hydroxylated α-cristobalite SiO₂(101) (single silanols, 4.9 OH/nm²), C atom (in C6H19HfInN3O2; bonded to 3 H and N; 4.9 Å above the adsorbate-free surface's top heavy atom; one of 5 alike) of the adsorbed product of the step In-O-H* + Hf(NMe2)4 → In-O-Hf(NMe2)3* + HNMe2 (earlier: InMe3 binds at O-H and loses Me as CH4, then H2O replaces the grafted group's Me with OH, releasing CH4 (twice)), at a coverage of 0.61/nm² by r²SCAN+rVV10 (remark: the product may have lower forms) → minimum C–H bond length 1.09 Å, longest C–H bond 1.10 Å, carbon–nitrogen bond length 1.45 Å